Computed values

r2SCAN+rVV10 predicts that the reaction GeH3SiH3(g) → GeH3* + SiH3* (dissociative adsorption) at two neighbouring rebonded atoms at a step's foot (bare Si and bare Si) on otherwise H-terminated Si(001)-(2×1) with rebonded SB steps (4.73 nm² cell) has a d(Ge–Si) at the TS (bond formed) of 3.09 angstrom, a TS distance between the two Si atoms that become bonded of 2.66 angstrom, a transition-state interatomic distance of the Ge–Si bond broken in the reaction of 2.44 angstrom and a minimum possible magnitude of the imaginary frequency at the saddle point of 137 cm⁻¹.